First-principles data

zircon-type YbAsO4 by r²SCAN shifted to the HSE06 gap → direct absorption edge (α = 1 μm⁻¹) 5.07 eV, computed offset of the absorption onset above the band gap 0.05 eV, direct absorption edge (α = 10 μm⁻¹) 5.99 eV, α_dir(589 nm) 0.00 per μm, ideal solar cell efficiency η (thickness L = 0.5 μm, direct absorption) 0.0 %
trigonal BaTi(AsO4)2 (P-3, no. 147) by r²SCAN shifted to the HSE06 gap → direct absorption edge (α = 1 μm⁻¹) 4.78 eV, computed offset of the absorption onset above the band gap 0.17 eV, direct absorption edge (α = 10 μm⁻¹) 5.03 eV, α_dir(589 nm) 0.00 per μm, ideal solar cell efficiency η (thickness L = 0.5 μm, direct absorption) 0.0 %